{"formula": "gas-phase reaction Cr(CO)5(py) → Cr(CO)4(py) + CO", "case": "py: pyridine", "xc": "a collision-limit estimate on ωB97M-V//PBE0-D3(BJ)", "remark": "not checked against measurements", "log10 k∞ (s⁻¹), upper bound, 200 °C": 3.3, "log10 k∞ (s⁻¹), upper bound, 300 °C": 6.0, "log10 k∞ (s⁻¹), upper bound, 400 °C": 7.9}
{"formula": "vitreous SiO₂", "case": "reaction Si-O + HF → Si-F + H-O of one molecule with one Si-O bond, one bond chosen as representative, 1.63 Å long, coordination 4 O at the attacked Si and 2 Si at the leaving O, angle at that O 128°", "xc": "PBE0-D3(BJ) on r²SCAN+rVV10 geometries", "remark": "a learned potential made the glass", "calculated Eg (Γ point, unreacted cell without the molecule) [eV]": 8.24, "calculated Γ–Γ gap of the periodic cell at the reactant-complex geometry [eV]": 8.25, "calculated Γ-point band gap of the cell at the transition state [eV]": 8.21, "calculated Γ–Γ gap of the periodic cell in the product configuration [eV]": 8.18}
{"formula": "dissociation of adsorbed CHCHCHC into adsorbed CCHCHC and H on Ru(101̄1)", "xc": "RPBE//rev-vdW-DF2", "remark": "not checked against measurements", "ΔE_rxn (species adsorbed separately) [eV]": -0.38}
{"formula": "OH-terminated amorphous InGaZnO₄ (6.9 OH/nm²)", "case": "reaction O-SnBr3* + H2O → O-SnBr2(OH)* + HBr (co-reactant's ligand exchange; following O-H* + SnBr4 → O-SnBr3* + HBr; the grafted Sn is bonded to two O of the surface), cell cross-section 1.16 nm² parallel to the surface", "xc": "transition-state theory on rev-vdW-DF2//r²SCAN+rVV10", "remark": "r2SCAN+rVV10 missed its lab check on barriers; a lower path may exist; one patch of a glass that a learned potential made; the barrier may be largely the molecule's release from another site; the products lie above the transition state; the saddle may be that of another motion", "log10(rate/s⁻¹) per free site from the gas at 1 Torr, 100 °C": -7.0, "log10(rate/s⁻¹) per free site from the gas at 1 Torr, 200 °C": -4.9, "log10(rate/s⁻¹) per free site from the gas at 1 Torr, 300 °C": -3.5, "log10(rate/s⁻¹) per free site from the gas at 1 Torr, 400 °C": -2.5, "log10 of the surface reaction rate constant in s⁻¹, starting from the adsorbed state, at 100 °C": -6.6, "log10 of the surface reaction rate constant in s⁻¹, starting from the adsorbed state, at 200 °C": -2.2}
{"formula": "β-trisilicon tetranitride", "case": "Re-for-Si substitution, most stable configuration of each charge state", "xc": "DD-r²SCAN", "remark": "the supercell may bias an open shell's anisotropy; not checked against measurements", "P_min (q = 0), lowest principal value of the elastic dipole tensor Pij (P > 0 for expansion) [eV]": 5.3, "intermediate eigenvalue of the elastic dipole tensor in charge state 0 (positive for lattice expansion) [eV]": 15.8, "maximum eigenvalue of the elastic dipole tensor Pij for q = 0 (positive = expansive) [eV]": 19.2}
{"formula": "SiH2(NEt2)2 adsorbed on bare Mo(110)", "case": "adsorbed without dissociation, 0.65/nm²", "xc": "vdW-DF2", "remark": "the same calculation in r2SCAN+rVV10 missed its lab check; at best metastable, as a reacted form is lower in r2SCAN+rVV10", "electronic adsorption energy ΔE_ads, exothermic negative [eV]": -1.90}
{"formula": "elemental silicon (Si)", "sg": "Fd3̄m, #227", "case": "interstitial H at the extrinsic stacking fault on (111), in the q = +1 charge state", "xc": "PBEsol on rescaled r²SCAN geometries (VASP)", "remark": "not checked against measurements", "ΔE_seg (most stable site in or adjacent to the fault, < 0 if bound) [eV]": -0.051}
{"formula": "amorphous In-Ga-Zn-O (In:Ga:Zn = 5:1:3)", "case": "O atom (bonded to 4 In; 3.78 Å from the defect) at an O vacancy (charge 0; the missing O was bonded to 3 In and 1 Zn; nearest metals In at 1.7 Å, In at 1.8 Å, In at 2.7 Å, Zn at 2.7 Å and In at 3.6 Å)", "xc": "r²SCAN", "remark": "not checked against measurements; a learned potential made the glass; with the core hole its sign may differ", "initial-state O 1s binding energy relative to the average for oxygen in the defect-free film [eV]": -0.51, "initial-state chemical shift of the O 1s XPS binding energy from the same atom's defect-free value [eV]": 0.10}
{"formula": "180° (010) wall between ferroelectric domains of Pca21 orthorhombic HfO₂", "case": "with the tetragonal pattern kept and the polar layers in register", "xc": "r²SCAN+rVV10", "remark": "not checked against measurements", "calculated bandgap (of a single domain, on the supercell's k-mesh) [eV]": 4.98, "calculated bandgap (with the walls, on the supercell's k-mesh) [eV]": 4.86, "E_VBM − E_VBM(single domain) [eV]": 0.14, "conduction band offset relative to a single domain [eV]": 0.02}
{"formula": "molecule of O₂ occupying an interstice of the amorphous In₂O₃ network", "case": "charge 0, as a triplet O2 molecule, with O bonded to In at 2.62 Å, In at 2.64 Å, and O bonded to no metal", "xc": "r²SCAN", "remark": "a learned potential made the glass", "length of the O-O bond [Å]": 1.232, "highest defect-mode frequency in the harmonic, fixed-host approximation [1/cm]": 1372, "avg. Bader charge per atom of that O [e]": -0.12}
{"formula": "gaseous InMe2(SiMe3)", "case": "name: dimethyl(trimethylsilyl)indium", "xc": "ωB97X-D3(BJ)", "ZPE [eV]": 4.959}
{"formula": "MeSO3H adsorbed on hydroxylated α-Al2O3(0001), with 15.3 bridging OH per nm²", "case": "adsorbed without dissociation, 0.73/nm²", "xc": "r²SCAN+rVV10", "remark": "at best metastable, as a reacted form is lower in r2SCAN+rVV10", "net charge of the adsorbed species by Bader partitioning [e]": -0.01, "shift in the local vacuum level above the surface upon adsorption [eV]": -0.35}
{"formula": "vitreous MgSiO₃", "case": "reaction Si-O + HF → Si-F + H-O of one molecule with one Si-O bond, averaged over 3 representative bonds", "xc": "r²SCAN on r²SCAN+rVV10 geometries", "remark": "the same calculation in r2SCAN+rVV10 missed its lab check on reaction energies; a learned potential made the glass; the search is unsure in glasses with a metal; many such bonds gave no path; at some sites the attacked bond doesn't fully break; at some sites the search may have missed a lower form", "ΔEr with respect to the isolated gas molecule and the empty glass host (exothermic if < 0) [eV]": -0.21}
{"formula": "amorphous In-Ga-Zn-O (In:Ga:Zn = 1:3:2)", "case": "Zn atom (bonded to 4 O at 1.92 to 2.06 Å) (the lower in coupling of 2 such), quenched structure 3, no defects", "xc": "r²SCAN", "remark": "such values missed their lab check; a learned potential made the glass", "C_Q(⁶⁷Zn) [MHz]": 11.4, "electric-field-gradient (EFG) asymmetry η": 0.54}
{"formula": "an adlayer of atomic Si on Si/Ti-terminated C54-TiSi2(131) (axes a < b < c)", "case": "1.11 nm² cell", "xc": "r²SCAN+rVV10//rev-vdW-DF2", "remark": "not checked against measurements; the surface itself rearranges; at best metastable in rev-vdW-DF2", "adsorbate formation energy averaged over the layer, 18.1 nm⁻², with chemical potentials set by SiH₄(g) and H₂(g) [eV]": 0.02}